Calculated properties

DFT (r2SCAN) predicts that Si₅C (I4̄m2) (+1.5% biaxial strain in the (001) plane) has a lattice constant a of 3.632 Å, a cell parameter along the c axis of 15.26 Å, a density ρ of 2.514 g/cm^3, an avg. NN distance r_NN of 2.183 Å, a min. Si–1NN distance of 2.070 Å and a maximum first-shell bond length around silicon of 2.304 Å.
DFT (PBEsol) predicts that Mg₂GaSi (C2) has a lattice constant a of 4.078 Å, a length of lattice vector b of 9.588 Å, a cell parameter along the c axis of 3.897 Å, a density ρ of 3.191 g/cm^3, an avg. NN distance r_NN of 2.584 Å and a mean Si–neighbor distance (9 nearest neighbors) of 2.777 Å.
DFT (r2SCAN) predicts that PdCu4Sb (F-43m) has a lattice constant a of 6.916 Å, a density ρ of 9.684 g/cm^3, an avg. NN distance r_NN of 2.579 Å, a min. Cu–1NN distance of 2.435 Å and a maximum first-shell bond length around copper of 2.456 Å.
DFT (r2SCAN) predicts that Mg₄ZnO₅ (Immm) (-3% biaxial strain in the (010) plane) has a lattice constant a of 2.890 Å, a length of lattice vector b of 4.308 Å, a cell parameter along the c axis of 14.45 Å, a density ρ of 4.478 g/cm^3, an avg. NN distance r_NN of 2.037 Å and a min. O–1NN distance of 2.025 Å.
DFT (PBEsol) gives InSn (Fddd) (remark: doubtful: the k-mesh, or the interpolation on it, may be too coarse) a lattice constant a of 6.909 Å, a length of lattice vector b of 6.911 Å and a cell parameter along the c axis of 8.746 Å.
Experiment gives Mn (α, complex cubic, I-43m) at ambient pressure a density of 7.4 g/cm³. DFT (r2SCAN) predicts that Mn (R-3m) (at 15 GPa) has a lattice constant a of 2.422 Å, a cell parameter along the c axis of 17.67 Å, a density ρ of 9.150 g/cm^3, an avg. NN distance r_NN of 2.408 Å, a min. Mn–1NN distance of 2.408 Å and a maximum first-shell bond length around manganese of 2.422 Å.
DFT (r2SCAN) predicts that Zn2Sn2As3Sb (C2) (-0.8% biaxial strain in the (001) plane) has a lattice constant a of 13.28 Å, a length of lattice vector b of 5.928 Å, a cell parameter along the c axis of 6.013 Å, a density ρ of 5.596 g/cm^3, an avg. NN distance r_NN of 2.519 Å and a min. Zn–1NN distance of 2.458 Å.
As measured, SiO2 (quartz, P3121) at ambient pressure has a = 4.913, c = 5.405 Å (298 K). As measured, SiO2 (β-quartz (low-temperature, trigonal), P3121) at ambient pressure has a density of 2.65 g/cm³ (298 K). DFT (r2SCAN) predicts that α-quartz SiO2 (P3221) (at 1.5 GPa) has a lattice constant a of 4.860 Å, a cell parameter along the c axis of 5.372 Å, a density ρ of 2.724 g/cm^3, an avg. NN distance r_NN of 1.611 Å, a min. O–1NN distance of 1.611 Å and a maximum first-shell bond length around oxygen of 1.616 Å.
hybrid DFT (HSE06) gives Ca₄MgSe₅ (R3̄m) a lattice constant a of 4.134 Å, a cell parameter along the c axis of 50.67 Å, a density ρ of 3.849 g/cm^3 and an avg. NN distance r_NN of 2.909 Å.
hybrid DFT (HSE06) predicts that RbCaSbI6 (P312) has a lattice constant a of 7.964 Å, a cell parameter along the c axis of 8.158 Å, a density ρ of 3.738 g/cm^3 and an avg. NN distance r_NN of 3.121 Å.
DFT (r2SCAN) predicts that In₂AlGa₃P₆ (P1) has a lattice constant a of 6.852 Å, a length of lattice vector b of 6.859 Å, a cell parameter along the c axis of 6.868 Å, a density ρ of 4.101 g/cm^3 and an avg. NN distance r_NN of 2.389 Å.
DFT (r2SCAN) predicts that Ti₂Se (P6₃/mmc) has a lattice constant a of 3.284 Å, a cell parameter along the c axis of 11.27 Å, a density ρ of 5.513 g/cm^3, an avg. NN distance r_NN of 2.592 Å, a min. Ti–1NN distance of 2.592 Å and a maximum first-shell bond length around titanium of 2.829 Å.